Computed values

N-decorated O vacancy near the interface of amorphous Al₂O₃ on amorphous InGaZn₄O₇, 2.2 angstroms inside the InGaZn₄O₇ (amorphous) from interface 1 by DFT-HSE06 (remark: one site in one model; a lower structure may be missing; the defect moves or rebonds away from this site; includes a wider rearrangement of the stack; not checked against measurements) -> binding energy (positive if bound) relative to a free N atom (Fermi level at the VBM of amorphous InGaZn4O7) 7.16 eV, binding energy (positive if bound) relative to a free N atom (Fermi level at mid-gap of amorphous InGaZn4O7) 3.54 eV
Ta₄N₅ [No. 87], O bound to the Ta vacancy, V_Ta-trapped O, 3 Ta/1 N coordination, host N relaxed away from lattice sites, V_Ta formation counted, referenced to O₂(g) and pure Ta by PBEsol on rescaled r²SCAN geometries (remark: not checked against measurements) -> solution energy (without zero-point energy) 2.76 eV, solution energy (with zero-point energy from r2SCAN) 2.80 eV
amorphous Ga-Zn-O with Ga:Zn = 2:1, O atom (bonded to 2 Ga and 1 Zn; 2.99 Å from the defect) at interstitial H (charge -1; as H on metal; nearest metals Ga at 1.6 Å, Zn at 2.5 Å, Zn at 3.0 Å, Zn at 3.1 Å and Zn at 3.2 Å) by LAK on r²SCAN geometries (remark: such values missed their lab check; a learned potential made the glass; usually not the lowest form at this charge) -> quadrupole coupling C_Q of ¹⁷O 5.40 MHz
HfZrO4 [Pc], Mg on Hf's site next to Y on Hf's site, polar orthorhombic phase, Hf and Zr in alternate (001) planes, charge 0, spin 1/2, about C1 symmetry, nucleus: Zr with 7 O at 2.05 to 2.27 Å, 2.09 Å from the atom with the most spin by DD-PBE0 on HSE06 geometries (remark: a lower, rearranged state exists; the isotropic part lacks core polarization) -> axial ⁹¹Zr hyperfine coupling b (A∥ = a + 2b) 0.45 MHz
amorphous In-Ga-O with In:Ga = 3:1, In atom (bonded to 5 O; 3.57 Å from the defect) at interstitial H (charge -1; as a hydroxyl; nearest metals Ga at 2.4 Å, In at 2.6 Å, In at 2.7 Å, In at 2.8 Å and In at 2.9 Å) by HSE06 on r²SCAN geometries (remark: such values missed their lab check, which had only other elements; a learned potential made the glass; metals trap two of the electrons, and in HSE06 such forms are almost never as stable as charge +1; includes a lasting rearrangement of the glass) -> quadrupole coupling C_Q of ¹¹⁵In 330 MHz
slab model of the monoclinic ZrO₂ (001) surface (P21/c, free-standing, 6 cation layers), La-doped on Zr sites in a 2×1 cell, 2 La and 1 O vacancy per 54 Å² cell, bare, dopants in the outermost cation layer by r²SCAN+rVV10 (remark: this method missed its lab check; includes a lasting rearrangement of the host; the doped film is only metastable with the dopants in the middle) -> segregation energy from the film's middle (negative if favorable) -1.047 eV per La
Al_i in amorphous GeSe, charge q = +2, average of all cells by HSE06 on r²SCAN geometries (remark: not checked against measurements; a learned potential made the glass; charge or spin leaves the guest in some cells; a lower path may be missing) -> barrier to migrate 10 Å from its lowest site 1.74 eV
amorphous SiO2 with 4.1 OH per nm², adsorbed product of the step O-H* + O-GeI3* → (O)2GeI2* + HI (earlier: GeI4 binds at O-H and loses I as HI), coverage 0.69 per nm² by r²SCAN on r²SCAN+rVV10 geometries (remark: one small patch, and a learned potential made the glass; the surface is metastable, as it has a lower form; the product may have lower forms) -> shift of the vacuum level by the adsorbate (relative to the adsorbate-free surface) -0.20 eV
4H-carborundum, interstitial Ir atom, 4H polytype, charge 0, spin 1/2, about C1 symmetry, nucleus: C with 3 Si at 1.77 to 2.08 Å and 1 Ir at 1.93 Å, with the most spin by DD-PBE0 on HSE06 geometries -> isotropic ¹³C hyperfine coupling a 42.2 MHz, axial ¹³C hyperfine coupling b (A∥ = a + 2b) 32.2 MHz, net spin on the atom (in its Voronoi cell) 0.344 electrons
Ge segregant at the coincidence interface between Rh(111) and β-Si₃N₄(0001), solute substitution for Rh at a distance of 3.3 Å from the interface plane, one solute per 1.56 nm², 25:3 surface-cell coincidence, 30° rotation, strain on Si₃N₄ 2% and 2% by DFT-r2SCAN (remark: not checked against measurements; an idealized interface, with no sites tried inside the Si3N4) -> segregation energy from a substitutional site in bulk Rh (negative if bound) -0.34 eV
F-terminated Si₀.₅Ge₀.₅(100)-(2×1) with one F per dimer atom, etch step (*Ge)(*Si)(*SiF)GeF + H(g) → (*Ge)(*SiF)GeHF + *Si• (H• breaking the Ge-Si back bond, from the Ge side), at a site with one Ge that starts bonded to F at 1.75, Si at 2.40, Si at 2.47 and Ge at 2.44 Å, whose 2.40 Å bond breaks, 1.22 nm² cell by HSE06-D3(BJ)//r²SCAN+rVV10 with a ωB97M-V cluster correction (remark: not checked against measurements; one random arrangement of the alloy) -> reaction energy (from the separated reactants to the product) -0.98 eV
W-doped rutile GeO₂ (P42/mnm) with 4.17% of the Ge sites substituted (1.5×10²¹ cm⁻³), periodic array of neutral dopants, undoped r2SCAN lattice, site symmetry mmm, no SOC by LAK on r²SCAN geometries (remark: not checked against measurements; another form is close in energy, and other methods may prefer it) -> mean energy of the majority-spin W d level in the conduction band (above the valence band edge) 3.93 eV, bottom of the majority-spin W d level in the conduction band (above the valence band edge) 3.91 eV, top of the majority-spin W d level in the conduction band (above the valence band edge) 3.95 eV, filling of the majority-spin W d level in the conduction band 0.0 %, share on W of the majority-spin W d level in the conduction band 78 %